At the r²SCAN+rVV10 level, Cd₄TeSeS₂ (I4̄2m) shows a rms displacement along one axis at 298 K (Cd) of 0.144 Å, a rms displacement along one axis at 298 K (Te) of 0.128 Å, a rms displacement along one axis at 298 K (Se) of 0.127 Å and a rms displacement along one axis at 298 K (S) of 0.124 Å.
At the r²SCAN+U level, MnSrSbO₆ (P312) shows a rms displacement along one axis at 298 K (Sr) of 0.100 Å, a rms displacement along one axis at 298 K (Mn) of 0.087 Å, a rms displacement along one axis at 298 K (Sb) of 0.083 Å and a rms displacement along one axis at 298 K (O) of 0.101 Å.